ordered PbSe0.25Te0.75 (Pmmm, #47), V_Pb (q = 0) center (site 3 of 3), 32-atom supercell / HSE06 (remark: doubtful) / net spin moment of the cell: 2 μB